Calculations on filled skutterudite ThFe₄P₁₂ with PBEsol yield a net magnetic moment μ of 0.00 Bohr magnetons per atom.
With r2SCAN+rVV10, we obtain for Al2 Mg1 Se3 Te1 in Cm, #8 a formation enthalpy of -1.01 eV/atom.
With r2SCAN+rVV10, we obtain for Cd1 P2 Si1 in Pca2₁, #29 a formation enthalpy of -0.28 eV/atom. Experiment gives Cd1 P2 Si1 (I-42d) a formation enthalpy of -108.8 kJ/mol.
With r2SCAN, we obtain for As2 C2 Ta3 in P3̄m1, #164 a net magnetic moment μ of 0.00 Bohr magnetons per atom.